First-principles data

* HfZr2CN2 (space group #71): DFT-PBE N(E) within ~0.4 eV of EF 0.260 states/eV per atom
* ordered CdS0.75Se0.25 (space group #38): DFT (r2SCAN) volume per atom 26.2 A^3/atom
* Pt2SeTe3 (space group Cm): DFT (r2SCAN) calculated band gap 0.00 eV
* AlBSb2 (space group #160), neutral aluminum vacancy (VAl), 28 atoms per supercell, pure elements as reference: DFT-PBEsol ΔEf 0.37 eV